First-principles data

Compound  Space group  System  Functional  Result
CaRhO6Br  P312  +1.2% biaxial strain in the (0001) plane  DFT-HSE06  calculated electronic band gap 2.50 eV
Zr2Ta3NbN2  P4mm  biaxially strained by +0.8% in the (001) plane  PBEsol+SOC  calculated electronic band gap 0.00 eV
Al4Ti3O12  R-3  -  TM  calculated electronic band gap 2.72 eV
RhAgCu6  Pmm2  -  DFT-HSE06  atomic volume 13.0 A^3/atom
Gd2Ni8GaGe  Immm  -  DFT-r2SCAN  formation energy from the elements -0.45 eV/atom
AsO2  Pmna  pressure: 4.5 GPa  r2SCAN+D3(BJ)  unit-cell edge length a 5.947 Å; lattice parameter b 4.853 Å; c-axis lattice parameter 5.072 Å; density ρ 4.851 g/cc; average nearest-neighbour interatomic distance 1.776 Å; minimum distance from As to its nearest neighbors 1.770 Å
HfV2C2  R-3m  uniaxial strain ε = +1.5% along [11-20]  PET-OMAD-S (machine-learned potential)  atomic volume 11.4 A^3/atom
ReSnTeS2Se  Cm  +3% biaxial strain in the (010) plane  DFT-r2SCAN  longest S–neighbour distance in the first coordination sphere 2.584 Å; lattice strain Δd/d0 of the (010) planes -0.719 %